Cu on Hf's site in monoclinic HfO2 (space group P21/c) (net spin 2 μB at charge -1 and 1 μB at charge -2, in a metastable form at charge -1) was studied in DFT (r2SCAN) (remark: such values missed their lab check), where its reorganisation energy λ for q = -2, starting at the q = -1 equilibrium geometry equals 1.09 eV.